Simulation summary

## Cu6CoNb2Ti (P4mm, #99)
PET-OMat-S (machine-learned potential) results
incompressibility: 151 GPa

## GaY2MgO (P4/mmm, #123)
MACE-MPA-0 (machine-learned potential) results
incompressibility: 83 GPa

## Sc3SbO3 (C2/m, #12)
SevenNet-l3i5 (machine-learned potential) results
incompressibility: 82 GPa

## Al7P2As3Bi2 (R3m, #160)
PET-OMat-S (machine-learned potential) results
incompressibility: 58 GPa

## Cr2Ti2C3 (R3m, #160)
MACE-MPA-0 (machine-learned potential) results
incompressibility: 204 GPa

## Pb (I4/mmm, #139)
PBEsol results
incompressibility: 48 GPa
measured: Pb (Fm-3m): bulk modulus 41 GPa (approximate)

## CoRh4Mo3 (Cmm2, #35)
PBEsol results
incompressibility: 281 GPa

## Mn3Fe4 (I4/mmm)
MEAM (force field) results
incompressibility: 151 GPa

## Pd6TaMg (P4/mmm, #123)
PBEsol results
incompressibility: 183 GPa

## Zn4AgSc (P63mc, #186)
r2SCAN results
incompressibility: 95 GPa

## YScSe (P4/nmm), on the lattice of YScTe
r2SCAN results
incompressibility: 37 GPa

## Heusler InFeCo2 (Fm-3m, #225)
PET-OMat-S (machine-learned potential) results
incompressibility: 157 GPa